DFT results

CsAgC2 (space group P42/mmc)
functional: mBJ
electron effective mass m*: 0.53 mₑ

SrGe2I6 (space group C2/m), -1% biaxial strain in the (001) plane
functional: r²SCAN+rVV10
electron effective mass m*: 0.46 mₑ

Ca<sub>6</sub>HfS<sub>8</sub> (space group Fm-3m, #225), ε_[111] = -3%, uniaxial
functional: WC
electron effective mass m*: 0.51 mₑ

Ba<sub>2</sub>MnP<sub>2</sub>O<sub>8</sub> (space group C2/m, #12), -1.6% equibiaxial strain in (001)
functional: HSE06
electron effective mass m*: 0.87 mₑ

MgMnSe<sub>2</sub> (space group P-4m2, #115)
functional: TASK
electron effective mass m*: 1.57 mₑ

GaBr<sub>2</sub> (gallium dibromide) (space group C2/m, #12), under 6 GPa
functional: rev-vdW-DF2
electron effective mass m*: 0.29 mₑ

As<sub>2</sub>S<sub>2</sub>Se (space group R3m, #160), -0.5% equibiaxial strain in (0001)
functional: LAK
electron effective mass m*: 0.20 mₑ

C11H8BrN3O (space group P-1), at 1 GPa
functional: LDA
remark: doubtful
electron effective mass m*: 2.71 mₑ